Computed values

Task: estimate the r2SCAN+U result for AgCu<sub>3</sub>Ni<sub>4</sub>O<sub>12</sub> (Im-3).
Answer: interband ε2 (0.5 eV) 43, interband ε2 (0.75 eV) 30, interband ε2 (1 eV) 19, interband ε2 (1.25 eV) 13, interband ε2 (1.5 eV) 12 and interband ε2 (2 eV) 7.3